DFT results

Crystal; Symmetry; System; Method; Result
TiWCo₄; F4̄3m, no. 216; +1.5% biaxial strain parallel to (111); EAM (force field); "E_strained − E_unstrained 5.774 meV per atom; mean in-plane normal stress in the tension-positive convention 4.616 GPa"
calcite-type AlBO₃; -; -3% biaxial strain parallel to (0001); vdW-DF-C09; "E_strained − E_unstrained 27.68 meV per atom; mean in-plane normal stress in the tension-positive convention -19.34 GPa"
MnGa₄; Im3̄m, no. 229; -3% [110] uniaxial strain; CHGNet 0.3.0 (machine-learned potential); "E_strained − E_unstrained 2.514 meV per atom; axial stress under uniaxial loading (tensile positive) -1.531 GPa"
In₄AsPSb₂; Pm, no. 6; +1% [100] uniaxial strain; PBE; "E_strained − E_unstrained 0.407 meV per atom; axial stress under uniaxial loading (tensile positive) 0.415 GPa"